DFT results

compound	case	method	remark	quadrupole coupling C_Q of ⁷¹Ga [MHz]
a-InGaZnO₄ (low density, 5.24 g/cc)	Ga atom (bonded to 4 O; 3.97 Å from the defect) at an O vacancy (charge 0; the missing O was bonded to 1 Ga and 2 Zn; nearest metals Ga at 1.4 Å, Zn at 1.6 Å, Zn at 2.4 Å, Zn at 3.2 Å and In at 3.5 Å)	HSE06 on r2SCAN geometries	such values missed their lab check; a learned potential made the glass	25.8